With DFT-r2SCAN, we obtain for the (100) surface of CuSr₂O₂ClBr (I4mm, tetragonal) (9.8-Å-thick slab) a mean distance to the closest neighbouring atom of 2.385 Å, a film thickness measured between the outermost atomic centers of 8.514 Å and a shortest interatomic distance d_min of 1.908 Å.

Calculations on the (11-20) surface of Cd5STe4 (R3m) (6.8 Å film) with DFT-r2SCAN yield a mean distance to the closest neighbouring atom of 2.705 Å, a film thickness measured between the outermost atomic centers of 5.077 Å and a shortest interatomic distance d_min of 2.477 Å.

Calculations on the (001) surface of AgAuTe (C2/m) (11.1 Å film) with DFT-PBEsol yield a mean distance to the closest neighbouring atom of 2.671 Å, a film thickness measured between the outermost atomic centers of 9.572 Å and a shortest interatomic distance d_min of 2.634 Å.

With DFT-r2SCAN, we obtain for the (11-20) surface of Zr₂SbP (P6₃/mmc, hexagonal) (5.7-Å-thick slab) a mean distance to the closest neighbouring atom of 2.594 Å, a film thickness measured between the outermost atomic centers of 4.448 Å and a shortest interatomic distance d_min of 2.469 Å.

With DFT-r2SCAN, we obtain for the (11-20) surface of AlGa₃N₂P₂ (R3m, rhombohedral) (8.8-Å-thick slab) a mean distance to the closest neighbouring atom of 2.003 Å, a film thickness measured between the outermost atomic centers of 8.027 Å and a shortest interatomic distance d_min of 1.801 Å.

Calculations on the (110) surface of YK₂O₆I (Fm-3m, cubic) (11.6-Å-thick slab) with DFT-HSE06 yield a mean distance to the closest neighbouring atom of 2.063 Å, a film thickness measured between the outermost atomic centers of 11.27 Å and a shortest interatomic distance d_min of 1.793 Å.

With DFT-PBEsol, we obtain for the (11-20) surface of GaZn₂Ca₃ (P-3m1, trigonal) (7.7-Å-thick slab) a mean distance to the closest neighbouring atom of 3.058 Å, a film thickness measured between the outermost atomic centers of 5.261 Å and a shortest interatomic distance d_min of 2.998 Å.

Calculations on a (110)-oriented slab of AgAuSc (roughly 7 Å in thickness, outermost Ag sites occupied by Pd) with DFT-PBEsol yield a mean distance to the closest neighbouring atom of 2.739 Å, a distance between the outermost atomic planes of 4.935 Å and a nearest-neighbour distance from a substitution site to the rest of the slab of 2.613 Å.

With DFT-PBEsol, we obtain for a (100)-oriented slab of InSrN (slab thickness of about 10 Å, indexed in the ordered cell, In atoms nearest the surface replaced with Ag) a mean distance to the closest neighbouring atom of 2.188 Å, a distance between the outermost atomic planes of 7.364 Å and a nearest-neighbour distance from a substitution site to the rest of the slab of 2.053 Å.

Calculations on a (001) film of LiYbO2 (about 7 Å thick, with Er for the outermost Yb) with DFT-PBEsol (remark: doubtful) yield a mean distance to the closest neighbouring atom of 2.183 Å, a distance between the outermost atomic planes of 5.363 Å and a nearest-neighbour distance from a substitution site to the rest of the slab of 2.168 Å.

Calculations on the (001) surface of Al₂Mo (Cmcm, orthorhombic) (5.5-Å-thick slab) with DFT-r2SCAN yield a mean distance to the closest neighbouring atom of 2.606 Å, a film thickness measured between the outermost atomic centers of 3.742 Å and a shortest interatomic distance d_min of 2.574 Å.

With DFT-PBEsol, we obtain for the (11-20) surface of MnTlAsI₆ (P312, trigonal) (11.0-Å-thick slab) a mean distance to the closest neighbouring atom of 2.788 Å, a film thickness measured between the outermost atomic centers of 11.10 Å and a shortest interatomic distance d_min of 2.649 Å.